Computed values

| Formula | Space group | Method | Remark | Result |
|---|---|---|---|---|
| K3Cs3O2Br2 | Fmmm | GGA-PBE | - | mean electron effective mass 0.35 m_e |
| Fe6LuGe3Si3 | P-6m2 | MS2 | doubtful: it includes the strain energy of another functional's geometry | formation energy -0.39 eV/atom |
| Ni2Na2O3 | P21/c | PBE+U | - | largest spin moment on one atom 1.740 μB |
| GaInAs2 | P3m1 | GGA-PBE | - | formation energy -0.26 eV/atom |